Formula  Theory  Remark  Result
one Na atom on free-standing monolayer 1H-MoS2 with O substituting both S atoms of one column  HSE06+rVV10 on r2SCAN+rVV10 geometries  not checked against measurements  penetration barrier through the sheet from the landing site 6.82 eV
Zn adatom on free-standing monovacancy graphene (one C atom missing)  r2SCAN+rVV10  not checked against measurements  penetration barrier through the sheet from the landing site 1.63 eV
single Al atom on freestanding 1H-WSe2 monolayer with two adjacent Se vacancies in the top Se layer  HSE06+rVV10 on r2SCAN+rVV10 geometries  not checked against measurements  activation energy for passing through the sheet from above, starting from the landing site 3.16 eV; energy barrier for penetration through the sheet from below, measured from the landing site 1.86 eV
one Mo atom on free-standing monolayer 1H-MoS2 with two S vacancies, one in each face and as close as they can be, at 2% biaxial tension  rev-vdW-DF2 on r2SCAN+rVV10 geometries  not checked against measurements; leaving the opening costs more  penetration barrier through the sheet from the landing site 1.90 eV
Ag adatom on a free-standing 1T-PtS2 monolayer with a nearest-neighbour S divacancy across the layer, one vacancy in the top and one in the bottom face  HSE06+rVV10 on r2SCAN+rVV10 geometries  not checked against measurements; the empty opening is metastable  penetration barrier through the sheet from the landing site 2.00 eV
one W atom on a free-standing octahedral (1T) PtSe2 monolayer missing one Se atom from its upper face  rev-vdW-DF2 on r2SCAN+rVV10 geometries  not checked against measurements; may not be converged; a trap on the path costs more to leave; from below, a trap on the path costs more to leave; assumes that the spin changes freely  activation energy for passing through the sheet from above, starting from the landing site 2.43 eV; energy barrier for penetration through the sheet from below, measured from the landing site 0.00 eV
single W atom on freestanding monolayer h-BN with one N vacancy  r2SCAN+rVV10  not checked against measurements; assumes that the spin changes freely; leaving the opening costs more  activation energy for passing through the sheet from above, starting from the landing site 2.65 eV; energy barrier for penetration through the sheet from below, measured from the landing site 2.65 eV
one Ti atom on a free-standing 1H-TaS2 sheet with an O impurity on one S site of the upper surface  rev-vdW-DF2  not checked against measurements  activation energy for passing through the sheet from above, starting from the landing site 3.41 eV; energy barrier for penetration through the sheet from below, measured from the landing site 3.04 eV
single Au atom on suspended pristine single-layer 1H-WSe2, 6% biaxial tension applied  r2SCAN+rVV10  not checked against measurements  penetration barrier through the sheet from the landing site 1.18 eV
one gallium atom on an unsupported, defect-free monolayer of 1H-MoS2  rev-vdW-DF2 on r2SCAN+rVV10 geometries  not checked against measurements  penetration barrier through the sheet from the landing site 5.25 eV
one Ga atom on a free-standing octahedral (1T) HfS2 monolayer missing one S atom from its upper face  HSE06+rVV10 on r2SCAN+rVV10 geometries  not checked against measurements  activation energy for passing through the sheet from above, starting from the landing site 2.65 eV; energy barrier for penetration through the sheet from below, measured from the landing site 2.08 eV
one Zn atom on free-standing monolayer 1H-MoSe2 with one Mo vacancy  r2SCAN+rVV10  not checked against measurements; leaving the opening costs more  penetration barrier through the sheet from the landing site 0.00 eV
one copper atom on an unsupported, defect-free monolayer of 1H-MoSe2  HSE06+rVV10 on r2SCAN+rVV10 geometries  not checked against measurements  penetration barrier through the sheet from the landing site 2.07 eV
one Pd atom on free-standing pristine monolayer 1H-MoS2, at 2% biaxial tension  RPBE on r2SCAN+rVV10 geometries  not checked against measurements  penetration barrier through the sheet from the landing site 4.64 eV
Ga adatom on free-standing 1L 1H-TaS2 with one V_Ta point defect  RPBE on rev-vdW-DF2 geometries  not checked against measurements; a trap on the path costs more to leave  penetration barrier through the sheet from the landing site 0.09 eV
single In atom on freestanding graphene containing a V6 pore (one missing hexagon)  r2SCAN+rVV10  not checked against measurements; the atom falls into the opening, which then holds it; leaving the opening costs more  penetration barrier through the sheet from the landing site 0.00 eV